DFT results

Task: estimate the DFT (PBEsol) result for Au in Im-3m.
Answer: average Fermi velocity 14.06 10⁵ m/s

Q: What does DFT (PBEsol) give for the (10-10) surface plane of Ca2F6Sr in No. 164 (d_slab = 13.6 Å)?
A: The electron affinity is 1.3 eV.